DFT results

| formula | symmetry | case | theory | remark | result |
|---|---|---|---|---|---|
| beta-Si3N4 | P63/m | B on Si's site next to C on Si's site, charge +1, Cs symmetry | HSE06 at r²SCAN's lattice | further local modes may be missing | mean distance from C to 3 N neighbours (for the defect's C) 1.389 Å; mean distance from B to 4 N neighbours (for the defect's B) 1.581 Å |
| wurtzite AlN | P63mc, No. 186 | C interstitial, defect charge +4, point group C3v | DFT-r2SCAN | - | mean distance from C to 3 N neighbours (for the defect's C) 1.382 Å; net spin moment 0 μB |